With r²SCAN+rVV10, we obtain for CuMg2Cl6 [C2/m] a formation energy of -1.73 eV per atom.
With r2SCAN meta-GGA, we obtain for La9InSn2 [P4/mmm] a formation energy of -0.50 eV per atom.
Calculations on V3C2 [Cmcm] with r2SCAN meta-GGA yield a formation energy of -0.59 eV per atom.
With r²SCAN+rVV10, we obtain for C15H6BrNO3 [P-1] a formation energy of -0.11 eV per atom.
With r2SCAN meta-GGA, we obtain for FePt3Cu2 [Cmmm] a formation energy of -0.27 eV per atom.
Calculations on FrLuSe2 [R-3m] with r²SCAN+rVV10 yield a formation energy of -1.92 eV per atom.
With r2SCAN meta-GGA, we obtain for Ca2PdZn7 [P-4m2] a formation energy of -0.33 eV per atom.
Calculations on HgMnBr4 [R-3m] with r²SCAN+U+rVV10 yield a formation energy of -0.89 eV per atom.
With r2SCAN meta-GGA, we obtain for Pt5Cu2Ge [Pbam] a formation energy of -0.25 eV per atom.
With r²SCAN+U, we obtain for MnSnF6 [Fm-3m] a formation energy of -2.84 eV per atom.
With r²SCAN+U, we obtain for CaMn2O4 [P-1] a formation energy of -2.40 eV per atom.
Calculations on MgGa2 [Pbam] with r2SCAN meta-GGA yield a formation energy of -0.14 eV per atom. Experimentally, MgGa2 (phase not stated) has a formation enthalpy of -34.2 kJ/mol, or -0.11815 eV/atom (referred to solid Mg and solid Ga).
With r²SCAN+rVV10, we obtain for APP-II (NH4PO3) a formation energy of -1.34 eV per atom.
With r²SCAN+U, we obtain for Ba2CuMgCr2F14 [C2/c] a formation energy of -3.36 eV per atom.
With r²SCAN+rVV10, we obtain for C16H12N2O [P1] a formation energy of 0.01 eV per atom.
With r2SCAN meta-GGA, we obtain for YScNiRh [F-43m] a formation energy of -0.63 eV per atom.